DFT results

r2SCAN+rVV10 run on K7O2Cl3 [I4/mmm, no. 139] finished: mean K Bader volume = 22.2 Å^3, mean O Bader volume = 19.5 Å^3, mean Cl Bader volume = 42.6 Å^3